DFT results

r2SCAN+rVV10 gives a C atom (in C7H6O; bonded to H, O and C, and to C of the surface) of reacted benzaldehyde (turned into C8H9O (with CH3 from the slab, on Si)) on am-SiO₂ with a surface concentration of 4.1 Si-CH₃ moieties per nm² (coverage 0.69 × 10¹⁴ cm⁻²) (remark: one small patch, and a learned potential made the glass; other products may be lower) a length of the C–H bond of 1.09 angstrom, a length of the C–O bond of 1.43 angstrom, a C–C bond length of 1.51 angstrom, a C–C_surf bond length of 1.52 angstrom and a height z (z = 0 at the top heavy atom of the adsorbate-free surface) of -1.0 angstrom.
LAK on r2SCAN geometries predicts that an O atom (bonded to 1 In, 1 Ga and 1 Zn at 1.83 to 2.11 Å) (the lower in coupling of 2 such) in amorphous InGaZnO4 of low density (5.53 g/cm³) (defect-free, quenched sample 4) (remark: such values missed their lab check; a learned potential made the glass) has a ¹⁷O quadrupole coupling constant (C_Q) of 3.95 MHz.